We ran LDA on Cd3Mg3S2Te4 (P3m1) and found that its volume is 29.0 Å³/atom.

When Li2SiWO6 (R3, rhombohedral) is calculated with PBEsol (remark: without LO-TO splitting), the top optical phonon is 829 cm-1.

When TiTaFePt (F-43m, cubic) is calculated with MACE-MPA-0 (machine-learned potential), the volume is 15.4 Å³/atom.

We ran LDA on UAu2 (Cmmm, orthorhombic) ((001) in-plane biaxial strain of +2%) and found that its net moment is 0.00 μB/atom.

We ran PET-MAD-S 1.6 (machine-learned potential) on Zn6Se5Te (P-3m1, trigonal) and found that its volume is 19.5 Å³/atom.

We ran HSE06 on Ag2ZnSiO4 (Pc, monoclinic) ((010) in-plane biaxial strain of +1%) and found that its calculated band gap is 2.25 eV.

We ran r2SCAN on Na2AgF3 (P-3m1, trigonal) and found that its energy of formation is -2.38 eV/atom.

We ran HSE06 on BaSrGe2Se4 (P2/m, monoclinic) (remark: doubtful: it includes the strain energy of another functional's geometry) and found that its energy of formation is -1.11 eV/atom.